DFT results

## HfMn2O3 (space group P-62c)
SOGGA11 results
calculated energy band gap: 0.00 eV

## Nb6Mo (space group C2/m)
HSE06 results
calculated energy band gap: 0.00 eV

## LaB8 (space group P6/mmm)
PBEsol results
calculated energy band gap: 0.00 eV

## Co2Ge3O8 (space group C2/m), (100) facet, film thickness 9.5 Å
HISS results
calculated energy band gap: 4.89 eV

## HfTaSe2Te2 (space group Cm)
HSE06+D3(BJ) results
calculated energy band gap: 0.00 eV

## Ta2Mn3Si (space group P63/mmc), (10-10) surface, 12.5 Å film
HSE06 results
calculated energy band gap: 0.00 eV

## Al5As2Sb3 (space group R3m), (11-20) facet, film thickness 4.2 Å
PBEsol results
calculated energy band gap: 1.52 eV

## VNi (space group P4/nmm), (101) surface, 10.3 Å film
PBEsol results
calculated energy band gap: 0.00 eV